Simulation summary

With ωB97M-V without VV10//ωB97X-D3(BJ), we obtain for gaseous Mg(OAc) (name: (acetato)magnesium) (remark: not checked against measurements) an isotropic static electronic polarizability of 11.9 Å³.
With ωB97M-V without VV10//ωB97X-D3(BJ), we obtain for gaseous OF (name: oxygen monofluoride) (remark: not checked against measurements) an isotropic static electronic polarizability of 1.41 Å³.
Calculations on gaseous MgH(NHMe) (name: hydrido(methylamido)magnesium) with ωB97M-V without VV10//ωB97X-D3(BJ) (remark: not checked against measurements) yield an isotropic static electronic polarizability of 7.78 Å³.
Calculations on gaseous Ir(C5Me5)(CO)2 (name: dicarbonyl(pentamethylcyclopentadienyl)iridium) with ωB97M-V without VV10//ωB97X-D3(BJ) (remark: not checked against measurements) yield an isotropic static electronic polarizability of 26.5 Å³.
With ωB97M-V without VV10//ωB97X-D3(BJ), we obtain for gaseous LaCl2(OMe) (name: dichloro(methoxo)lanthanum) (remark: not checked against measurements) an isotropic static electronic polarizability of 13.4 Å³.
Calculations on gaseous SiMe2(NMe2) (name: (dimethylamido)dimethylsilicon) with ωB97M-V without VV10//ωB97X-D3(BJ) (remark: not checked against measurements) yield an isotropic static electronic polarizability of 14.5 Å³.
With ωB97M-V without VV10//ωB97X-D3(BJ), we obtain for gaseous LaCl3(NH3) (name: amminetrichlorolanthanum) (remark: not checked against measurements) an isotropic static electronic polarizability of 14.8 Å³.
With ωB97M-V without VV10//ωB97X-D3(BJ), we obtain for gaseous CoOCl (name: chlorooxocobalt) (remark: not checked against measurements) an isotropic static electronic polarizability of 7.03 Å³.
Calculations on gaseous In(PH3) (name: (phosphine)indium) with ωB97M-V without VV10//ωB97X-D3(BJ) (remark: not checked against measurements) yield an isotropic static electronic polarizability of 16.2 Å³.
With ωB97M-V without VV10//ωB97X-D3(BJ), we obtain for gaseous Rh(C2H4)(CO) (name: carbonyl(ethylene)rhodium) (remark: not checked against measurements) an isotropic static electronic polarizability of 11.7 Å³.
Calculations on gaseous PCl2(NEt2) (name: dichloro(diethylamino)phosphine) with ωB97M-V without VV10//ωB97X-D3(BJ) (remark: not checked against measurements) yield an isotropic static electronic polarizability of 16.8 Å³.
Calculations on gaseous BBr2I (name: dibromoiodoborane) with ωB97M-V without VV10//ωB97X-D3(BJ) (remark: not checked against measurements) yield an isotropic static electronic polarizability of 13.6 Å³.
Calculations on gaseous AuF3 (name: gold trifluoride) with ωB97M-V without VV10//ωB97X-D3(BJ) (remark: not checked against measurements) yield an isotropic static electronic polarizability of 5.51 Å³.
Calculations on gaseous GaMe2Ph (name: dimethyl(phenyl)gallium) with ωB97M-V without VV10//ωB97X-D3(BJ) (remark: not checked against measurements) yield an isotropic static electronic polarizability of 18.5 Å³.
With ωB97M-V without VV10//ωB97X-D3(BJ), we obtain for gaseous SnCl3(StBu) (name: (tert-butanethiolato)trichlorotin) (remark: not checked against measurements) an isotropic static electronic polarizability of 22.5 Å³.
With ωB97M-V without VV10//ωB97X-D3(BJ), we obtain for gaseous VO(NH2)3 (name: triamidooxovanadium) (remark: not checked against measurements) an isotropic static electronic polarizability of 10.4 Å³.
Calculations on gaseous TiCl3(NHtBu) (name: (tert-butylamido)trichlorotitanium) with ωB97M-V without VV10//ωB97X-D3(BJ) (remark: not checked against measurements) yield an isotropic static electronic polarizability of 20.6 Å³.
Calculations on gaseous GaH2(NH3) (name: amminedihydridogallium) with ωB97M-V without VV10//ωB97X-D3(BJ) (remark: not checked against measurements) yield an isotropic static electronic polarizability of 8.62 Å³.
With ωB97M-V without VV10//ωB97X-D3(BJ), we obtain for gaseous Ti(NMe2)(OH) (name: (dimethylamido)(hydroxo)titanium) (remark: not checked against measurements) an isotropic static electronic polarizability of 14.1 Å³.
Calculations on gaseous W(PF3)3 (name: tris(trifluorophosphine)tungsten) with ωB97M-V without VV10//ωB97X-D3(BJ) (remark: not checked against measurements) yield an isotropic static electronic polarizability of 16.8 Å³.
With ωB97M-V without VV10//ωB97X-D3(BJ), we obtain for gaseous SiHEt2 (name: diethylhydridosilicon) (remark: not checked against measurements) an isotropic static electronic polarizability of 12.5 Å³.
With ωB97M-V without VV10//ωB97X-D3(BJ), we obtain for gaseous ZrCp(OH)2 (name: (cyclopentadienyl)dihydroxozirconium) (remark: not checked against measurements) an isotropic static electronic polarizability of 15.5 Å³.
With ωB97M-V without VV10//ωB97X-D3(BJ), we obtain for gaseous TaCl4(StBu) (name: (tert-butanethiolato)tetrachlorotantalum) (remark: not checked against measurements) an isotropic static electronic polarizability of 26.4 Å³.
With ωB97M-V without VV10//ωB97X-D3(BJ), we obtain for gaseous Ni(CO)3 (name: tricarbonylnickel) (remark: not checked against measurements) an isotropic static electronic polarizability of 11.0 Å³.
With ωB97M-V without VV10//ωB97X-D3(BJ), we obtain for gaseous SiCl(OMe)3 (name: chlorotrimethoxysilane) (remark: not checked against measurements) an isotropic static electronic polarizability of 12.7 Å³.
With ωB97M-V without VV10//ωB97X-D3(BJ), we obtain for gaseous SnMe3(NH2) (name: amidotrimethyltin) (remark: not checked against measurements) an isotropic static electronic polarizability of 13.2 Å³.
Calculations on gaseous AlF3(CO) (name: carbonyltrifluoroaluminium) with ωB97M-V without VV10//ωB97X-D3(BJ) (remark: not checked against measurements) yield an isotropic static electronic polarizability of 4.97 Å³.
Calculations on gaseous WO2(OH) (name: hydroxodioxotungsten) with ωB97M-V without VV10//ωB97X-D3(BJ) (remark: not checked against measurements) yield an isotropic static electronic polarizability of 7.19 Å³.
With ωB97M-V without VV10//ωB97X-D3(BJ), we obtain for gaseous YF2 (name: yttrium difluoride) (remark: not checked against measurements) an isotropic static electronic polarizability of 14.4 Å³.
With ωB97M-V without VV10//ωB97X-D3(BJ), we obtain for gaseous IrO2I2 (name: diiododioxoiridium) (remark: not checked against measurements) an isotropic static electronic polarizability of 17.0 Å³.
With ωB97M-V without VV10//ωB97X-D3(BJ), we obtain for gaseous Sn(O2CH)2 (name: bis(formato)tin) (remark: not checked against measurements) an isotropic static electronic polarizability of 10.8 Å³.
Calculations on gaseous WCpH2 (name: (cyclopentadienyl)dihydridotungsten) with ωB97M-V without VV10//ωB97X-D3(BJ) (remark: not checked against measurements; a ground state's spin is unsure) yield an isotropic static electronic polarizability of 14.3 Å³.